- K2PtS2 in Immm, T = 600 K: r²SCAN third- to second-order force ratio F_3/F_2 in percent at classical thermal displacements 29, 4ph percentage of the scattering rate of heat-carrying modes 20, percentage contribution of tunneling to thermal conductivity 8